Simulation summary

monoclinic C38H22 (space group P21/c), at 2 gigapascals | HSE06+D3 | CBM effective mass: 2.63 m_e
orthorhombic NiPt2Zr3Si3 (space group Imm2) | r2SCAN | CBM effective mass: 0.99 m_e